Q: What does hybrid DFT (HSE06) give for an oxygen-on-silicon antisite defect in Ca₃SiO (Imma) (remark: further charges may be stable)?
A: The transition level ε(0/+) measured from the VBM is 0.31 eV and the transition level ε(0/+) measured down from the CBM is 0.28 eV.